DFT results

## InAlMo2O8 (indium aluminum molybdenum oxide) (P-3m1)
vdW-DF2 results
remark: doubtful
hole mass (harmonic mean over directions): 2.232 m_e

## ordered Ba0.5Sr0.5O2 (Cmmm), +1% (100) biaxial strain
BEEF-vdW results
energy relative to the unstrained cell: 0.905 meV/atom
mean in-plane stress, positive in tension: 1.149 GPa

## L12 ScRh3, keeping the TaRh3 lattice
r2SCAN meta-GGA results
lowest optical phonon at the zone centre (negative if imaginary): 163.3 cm⁻¹

## Rh4Bi4SeS3 (R3)
HSE06 hybrid DFT results
density: 10.01 g/cm³
mean distance to the nearest neighbour: 2.519 Å
lattice constant a: 8.767 Å
lattice constant c: 10.64 Å
mean distance from Se to its 4 nearest neighbours: 2.554 Å
mean distance from S to its 4 nearest neighbours: 2.503 Å

## Ca-La-Pd-Zn compound CaLa3Pd2Zn4 (C2)
PET-OMAD-S (machine-learned potential) results
volume: 21.9 Å³ per atom

## InGaSSe (R3m)
r2SCAN+D4 results
hole mass (harmonic mean over directions): 0.343 m_e

## BaCaTiSnO6 (F-43m)
MS2 results
remark: doubtful
hole mass (harmonic mean over directions): 1.129 m_e

## SnBrI3 (P21)
r2SCAN+D3(BJ) results
volume: 45.2 Å³ per atom